Crystal, Case, Theory, Remark, Molecular adsorption energy (negative if bound) [eV]
bare Ru(0001), "H2O adsorbed on a full inhibitor layer of acetic acid (bound by AcOH → C2H3O2* + ½ H2; 7.6 per nm²), 1.57 nm² cell", r2SCAN+rVV10, this method missed its lab check on layers' densities and losses; includes a rearrangement of the surface, -0.72
amorphous SiO2 surface bearing 4.1 OH groups per nm², "MoO2Cl2 adsorbed on a full inhibitor layer of pivalic acid (bound by tBuCOOH + OH* → C5H9O2* + H2O; 2.8 per nm²), cell footprint 1.45 nm²", ωB97M-V//r2SCAN+rVV10, not checked against measurements; one patch of a glass that a learned potential made; the slab has a lower form, -0.71
amorphous Al2O3 surface bearing 7.2 OH groups per nm², "MoF6 adsorbed on a full inhibitor layer of ethanol (bound by EtOH + OH* → C2H5O* + H2O; 5.4 per nm²), less one molecule per cell,, cell footprint 1.11 nm²", r2SCAN+rVV10, not checked against measurements; one patch of a glass that a learned potential made; the slab has a lower form, -0.86
bare (111) face of copper, "bis(cyclopentadienyl)ruthenium adsorbed on a full inhibitor layer of acetylacetone (enol) (bound by Hacac → C5H7O2* + ½ H2; 2.7 per nm²), cell footprint 1.48 nm²", r2SCAN+rVV10, "not checked against measurements; the inhibitors move aside, over an unknown barrier", -0.59
bare (110) face of tungsten, "1,3-dimethylimidazol-2-ylidene adsorbed, cell footprint 1.13 nm²", r2SCAN+rVV10, -, -4.10
(0001) surface of β-Si3N4 with 6.0 OH and 6.0 NH groups per square nanometre, "H2O adsorbed on a full inhibitor layer of bis(dimethylamino)dimethylsilane (bound by SiMe2(NMe2)2 + H* → SiC4H12N* + C2H7N; 2.0 per nm²), cell footprint 1.50 nm²", HSE06-D3(BJ)//r2SCAN+rVV10, r2SCAN+rVV10 missed its lab check on layers' densities and losses; the slab has a lower form, -0.37
bare (100) face of TiN, "(1-ethyl-1,4-cyclohexadiene)(ethylbenzene)ruthenium adsorbed on a full inhibitor layer of butanethiol (bound by BuSH → C4H9S* + ½ H2; 5.6 per nm²), cell footprint 1.78 nm²", optB88-vdW//r2SCAN+rVV10, not checked against measurements; the reference layer relaxed to a lower form, -0.72
bare Pt(111), "MoO2Cl2 adsorbed on a full inhibitor layer of acetylacetone (enol) (bound by Hacac → C5H7O2* + ½ H2; 2.4 per nm²), less one molecule per cell,, 1.67 nm² cell", r2SCAN+rVV10, not checked against measurements, -1.93
amorphous HfO2 surface bearing 6.7 OH groups per nm², "(cyclopentadienyl)tris(dimethylamido)hafnium adsorbed on a full inhibitor layer of 2,2,6,6-tetramethyl-3,5-heptanedione (enol) (bound by Hthd + OH* → C11H19O2* + H2O; 1.7 per nm²), cell footprint 1.19 nm²", HSE06-D3(BJ)//r2SCAN+rVV10, not checked against measurements; one patch of a glass that a learned potential made, -0.78
bare (110) face of molybdenum, "bis(ethylbenzene)molybdenum adsorbed on a full inhibitor layer of butanethiol (bound by BuSH → C4H9S* + ½ H2; 5.9 per nm²), less one molecule per cell,, cell footprint 1.54 nm²", rev-vdW-DF2//r2SCAN+rVV10, not checked against measurements; a structure isn't fully relaxed, -0.56
"disordered RuO2 layer on Ru(0001), with 3.8 OH per nm² (a model of ruthenium's native oxide)", "WF6 adsorbed, 1.57 nm² cell", r2SCAN+rVV10, not checked against measurements; includes a rearrangement of the surface; one patch of a glass that a learned potential made, -1.34